Computed values

W4CrSiB2 (I4/mcm), wavelength: 633, thickness: 10; PBEsol, from the optical spectrum; plasma energy of the free electrons 4.73 eV
TaNbS2Cl2 (P3m1); vdW-DF-cx; density 5.94 g/cm³; energy above competing phases 32 meV/atom